## Hf3TiVN5 in Imm2
GGA-PBE results
remark: doubtful
lattice constant a: 3.132 Å
lattice constant b: 4.424 Å
lattice constant c: 15.61 Å
density: 10.82 g/cm³
mean distance to the nearest neighbour: 2.193 Å
shortest distance from Hf to its first shell of neighbours: 2.181 Å

## PtSnV₂Se₈ in P3m1, no. 156
r2SCAN meta-GGA results
remark: doubtful: it includes the strain energy of another functional's geometry
energy of formation: -0.59 eV per atom